transition-state theory on ωB97M-V predicts that the gas-phase reaction Hf(MeCp)Et3 → Hf(MeCp)HEt2 + C2H4 (remark: not checked against measurements; the saddle lies below the separated products) has a log10 of the high-pressure rate constant in s⁻¹ (200 °C) of -0.7, a log10 of the high-pressure rate constant in s⁻¹ (300 °C) of 1.5 and a log10 of the high-pressure rate constant in s⁻¹ (400 °C) of 3.2.